First-principles data

At the PET-OMat-S (machine-learned potential) level, BaNi2Zn3 (Cmcm) (+3.38% shear strain between [001] and [010]) shows an E_strain of 2.788 meV per atom and a tangential stress of 1.438 GPa.
At the HSE06 level, Ta2Cr (I4/mmm) shows a formation enthalpy of 0.26 eV atom⁻¹.
At the HSE06 level, UCoGa5 (P4/mmm) (+0.5% biaxial strain in the (001) plane) shows a DOS within ~0.2 eV of EF of 0.309 states/eV per atom, an E_strain of 0.563 meV per atom and an average in-plane normal stress (+ tensile, − compressive) of 1.073 GPa.
At the HSE06 level, CaZrN2O8 (P-3) (remark: doubtful: it includes the strain energy of another functional's geometry) shows a formation enthalpy of -1.29 eV atom⁻¹.
At the PET-OMat-S (machine-learned potential) level, Rb3TlNa2Li2Te4 (Fmm2) (remark: without LO-TO splitting) shows a highest Γ-point phonon frequency of 255 cm-1.
According to GW (G0W0 from PBE), CSe2 (Pa-3) (at 1 GPa) has a theoretical lowest direct bandgap of 3.952 eV.
According to PBEsol, TaMnIr2 (Pmmm) (+1.5% biaxial strain in the (001) plane, other dimensions held) (remark: not the ground state) has an average nearest-neighbour interatomic distance of 2.723 Å, a d_min(Mn–first shell) of 2.723 Å and a longest Mn bond length in the first coordination shell of 2.767 Å.
According to TASK, Cd5Be3S7Te (Cm) (-3% uniaxial strain along [010]) has a theoretical E_gap of 2.53 eV.
At the LAK level, CsRb2Ag3As2 (R-3m) (-3% biaxial strain in the (0001) plane) shows a direction-averaged hole mass mh (harmonic mean) of 0.656 m0.
At the SevenNet-0+D3(BJ) (machine-learned potential) level, Cd3Be2Se5 (Imm2) shows a volume of 23.1 Å^3/atom.
At the LDA level, C16H8F6O6S2 (P-1) (at 1 GPa) (remark: doubtful) shows a direction-averaged hole mass mh (harmonic mean) of 2.793 m0.
According to PET-MAD-S 1.6 (machine-learned potential), Cu3ZnAl2 (Immm) has a volume of 12.7 Å^3/atom.
According to PBEsol, Au4In3Sb (Pmmm) (remark: doubtful: it relaxed to a cell whose proportions differ from the given one's by over 8%) has a DOS within ~0.4 eV of EF of 0.414 states/eV per atom and an energy relative to the I4/mmm ordering of 3.102 meV per atom.
According to r2SCAN+D3(BJ), C14H14N4O6 (P-1) (-1.2% uniaxial strain along [010]) has an electron effective mass m* of 4.25 m0.
According to r²SCAN, TaTcIrGa (P42/mmc) (on the lattice of TaTcIrAl) has a DOS within ~0.2 eV of EF of 0.112 states/eV per atom.
At the MEAM (force field) level, L10 NiFe (P4/mmm) (+0.75% uniaxial strain along [110]) shows a lowest optical-branch frequency at the BZ center (negative for an imaginary mode) of 156.6 cm-1.